DFT results

gaseous Co(OMe), name: methoxocobalt | ωB97M-V//ωB97X-D3(BJ) (remark: a ground state's spin is unsure; spin-contaminated; not a one-electron transition, so may not be a spectrum's first strong band) | ΔE for cation relaxation from the neutral equilibrium structure: -0.12 eV
V_O + 2 H near the a-Al<sub>2</sub>O<sub>3</sub>/a-InGa<sub>3</sub>Zn<sub>2</sub>O<sub>8</sub> interface, at a depth of 1.1 Å in amorphous InGa<sub>3</sub>Zn<sub>2</sub>O<sub>8</sub> from interface 1 | r2SCAN (remark: one site in one model; a lower structure may be missing; the passivant doesn't stay bonded at the defect; includes a wider rearrangement of the stack; not checked against measurements) | E<sub>b</sub> relative to 2 free H atoms (positive if bound), E<sub>F</sub> at the VBM of a-InGa<sub>3</sub>Zn<sub>2</sub>O<sub>8</sub>: 8.13 eV | −ΔE for the capture of 2 free H atoms, E<sub>F</sub> at midgap of a-InGa<sub>3</sub>Zn<sub>2</sub>O<sub>8</sub>: 6.42 eV
O-covered Ir(111) (0.25 ML, fcc sites, 2×2), surface O atom (bonded to 3 Ir, and to Mg of the adsorbate; 0.1 Å above the adsorbate-free surface's top heavy atom) beside intact adsorbed MgCp2, coverage = 0.98/nm2 | r2SCAN on r2SCAN+rVV10 geometries (remark: partly dissociated, with a bond stretched by over 18%) | initial-state Bader charge of O (no core hole): -1.01 e | final-state Bader charge of O, including the core-hole charge: -0.74 e
Si dangling bond (backed by one Ge, one O and one Si) with As in place of the Si near the interface of HfO2/SiO2 on Si0.75Ge0.25(001) strained to Si, 0.6 Å inside Si<sub>0.75</sub>Ge<sub>0.25</sub> from interface 1, the top Si<sub>0.75</sub>Ge<sub>0.25</sub> (001) surface capped by SiO<sub>2</sub> | HISS (remark: one site in one model; one charge is only metastable; the same calculation in HSE06 missed its lab check) | ε(0/-1) − E<sub>VBM</sub>, Si<sub>0.75</sub>Ge<sub>0.25</sub>: 1.67 eV | ε(0/-2) − E<sub>VBM</sub>, Si<sub>0.75</sub>Ge<sub>0.25</sub>: 1.49 eV | ε(-1/-2) − E<sub>VBM</sub>, Si<sub>0.75</sub>Ge<sub>0.25</sub>: 1.31 eV
outward diffusion of O at the Si-terminated NiSi2(111) surface, 2.0 O atoms/nm², from its most stable site up to 2.58 Å deep to that on the surface | RPBE on rescaled rev-vdW-DF2 geometries (remark: not checked against measurements) | overall barrier height excluding zero-point energy: 0.99 eV
amorphous InGaZnO4, Zn atom (bonded to 5 O; 3.62 Å from the defect) at an O vacancy holding one H (charge +1; as H on metal; the missing O was bonded to 2 In and 1 Zn; nearest metals In at 2.1 Å, In at 2.1 Å, Zn at 2.3 Å, Ga at 2.9 Å and Zn at 3.1 Å) | r2SCAN (remark: such values missed their lab check; a learned potential made the glass; the structure isn't a minimum in HSE06) | ⁶⁷Zn quadrupolar coupling constant C_Q: -15.1 MHz | asymmetry parameter of the nuclear quadrupole interaction: 0.42
glassy Hf<sub>2</sub>Si<sub>2</sub>O<sub>5</sub>N<sub>2</sub>, reaction Si-N + HF → Si-F + H-N of one molecule with one Si-N bond, at one 1.69 Å bond picked for a low transition state, with the attacked Si bonded to 3 O and 1 N, and the leaving N to 1 Si and 3 Hf at angles of 95°, 97° and 138° to the bond, in the product | r2SCAN+rVV10 (remark: a learned potential made the glass; other bonds change too; the molecule falls apart with no barrier; the attacked bond doesn't fully break) | attacked-Si Bader charge: 3.21 e | QTAIM charge of the leaving N atom: -1.80 e | QTAIM charge of the molecule's F atom: -0.87 e | QTAIM charge of the transferred H atom: 0.42 e
gaseous HfCp2(OH), name: bis(cyclopentadienyl)(hydroxo)hafnium | B2GP-PLYP-D3(BJ)//ωB97X-D3(BJ) (remark: not checked against measurements; more diffuse functions might bind the anion more; the ion is at best metastable) | adiabatic electron affinity: 0.08 eV | VDE of the anion: 0.19 eV